Simulation summary

- elementary step SiC* -> C* + Si* on the Ru(10-15) surface: optB88-vdW//rev-vdW-DF2 (remark: not checked against measurements) reaction energy (each species adsorbed separately) -0.91 eV